{"formula": "magnesium orthogermanate", "sg": "Pbam, no. 55", "case": "(110) slab, 8.9-Å-thick slab", "xc": "DFT (LDA)", "theoretical band gap [eV]": 1.64, "measured": "Mg2GeO4 (spinel, Fd-3m): optical gap = 5.1 eV (film, spectroscopic ellipsometry)"}
{"formula": "Y3ScAl4", "sg": "P4/mmm", "case": "(110) surface, 9.9 Å film", "xc": "hybrid DFT (HSE06)", "theoretical band gap [eV]": 0.00}
{"formula": "Cs2SO3", "sg": "P-3m1, no. 164", "xc": "hybrid DFT (HSE06)", "theoretical band gap [eV]": 5.51}
{"formula": "Hf3SiC", "sg": "Cmcm, no. 63", "case": "(110) slab, 13.0-Å-thick slab", "xc": "hybrid DFT (HSE06)", "theoretical band gap [eV]": 0.00}
{"formula": "Sc2InN3", "sg": "Pmmn, no. 59", "case": "(010) slab, 6.8-Å-thick slab", "xc": "DFT (r2SCAN)", "theoretical band gap [eV]": 1.50}
{"formula": "MgAu2Sn", "sg": "Fm-3m, no. 225", "case": "(110) slab, 4.8-Å-thick slab", "xc": "hybrid DFT (HSE06)", "theoretical band gap [eV]": 0.00}
{"formula": "Ca2CdO3", "sg": "Immm, no. 71", "xc": "OFR2", "theoretical band gap [eV]": 2.21}
{"formula": "Cu5Al4", "sg": "I4/mmm, no. 139", "case": "(110) slab, 16.7-Å-thick slab", "xc": "DFT-PBEsol", "theoretical band gap [eV]": 0.00}
{"formula": "CuO", "sg": "I4/m", "case": "(100) surface, 10.3 Å film", "xc": "hybrid DFT (HSE06)", "theoretical band gap [eV]": 0.00}
{"formula": "Ir3CuZn4", "sg": "I4/mmm, no. 139", "case": "(100) slab, 6.3-Å-thick slab", "xc": "DFT (r2SCAN)", "theoretical band gap [eV]": 0.00}
{"formula": "Zn2SeTe", "sg": "I-42d, no. 122", "case": "(110) slab, 10.4-Å-thick slab", "xc": "N12-SX", "theoretical band gap [eV]": 2.67, "measured": "bulk ZnSe0.5Te0.5 (alloy, F-43m): band gap = 2.3 eV"}
{"formula": "HfTa2Rh3Zn6", "sg": "Cmm2, no. 35", "xc": "HSE12", "theoretical band gap [eV]": 0.00}
{"formula": "SiGe", "sg": "P2_1/m, no. 11", "case": "(010) slab, 7.8 Å film with H-terminated surfaces", "xc": "HISS", "theoretical band gap [eV]": 2.09, "measured": "Si0.5Ge0.5 (alloy, amorphous): optical gap = 1.45 eV (film, hydrogenated a-Si,Ge:H, about 50 at.% Ge, glow discharge, Tauc plot)"}
{"formula": "MnCuGa", "case": "(11-20) film, about 8 Å thick, with Ag for the outermost Cu", "xc": "hybrid DFT (HSE06)", "theoretical band gap [eV]": 0.00}
{"formula": "MgSc2Co", "sg": "P4/mmm, no. 123", "case": "(110) slab, 6.6-Å-thick slab", "xc": "hybrid DFT (HSE06)", "theoretical band gap [eV]": 0.00}
{"formula": "CoGa2", "sg": "Cmcm, no. 63", "case": "(001) slab, 17.2-Å-thick slab", "xc": "hybrid DFT (HSE06)", "theoretical band gap [eV]": 0.00}